Simulation summary

r²SCAN gives HfPdAu2 in Pmmn an interband imaginary permittivity ε″ at 3 eV of 17 and an interband imaginary permittivity ε″ at 5 eV of 12.